Within rev-vdW-DF2, an ordered monolayer of the sulfonic acid C10H5F17O3S (R-SO3H → RSO3* + H*, R = 1H,1H,2H,2H-perfluorodecyl, H* on a surface anion) on bare rutile SnO2(110) (2.33 molecules per nm², 1 per cell) (remark: sensitive to the slab's thickness) is found to have a tail gauche bond count of 0 per cell, an average number of bonds formed with the substrate of 2 per molecule and an average distance from the adsorbate's O to the surface Sn atoms it is bonded to of 2.22 angstrom.